Calculated properties

crystal; symmetry; system; theory; result
Ga; Cmce; (100) biaxial strain, ε = +1.2%; PBEsol; lowest q = 0 optical phonon frequency ν_opt (minus sign if imaginary) 63.21 cm-1
CSi2Sn; Pmm2; under 10 GPa; revTPSS; computed energy band gap 0.00 eV
rock-salt NaBr; Fm-3m; +1.2% biaxial strain in the (001) plane; PBE+D3(BJ); "ΔE vs. the undeformed cell 1.220 meV atom⁻¹; average of the two in-plane principal stresses (tension taken as positive) 0.638 GPa"
ordered In0.5Al0.5GaO3; Cm; -; PBEsol0; computed smallest valence-to-conduction band gap at the same k-point 4.499 eV